| compound | case | theory | remark | adsorption energy before reaction (negative if bound) [eV] |
|---|---|---|---|---|
| Si(100)(2×1) with two F atoms per dimer (one on each Si) | etch step (*Si)2(*SiF)SiF + HF(g) → (*Si)2SiF2 + *SiHF (HF breaking the Si-Si dimer bond; doped with P; P in place of a subsurface Si, two bonds from the site), lateral cell size: 1.18 nm² | RPBE//r2SCAN+rVV10 | not checked against measurements; a state is metallic, and so sensitive to the k-mesh | -0.01 |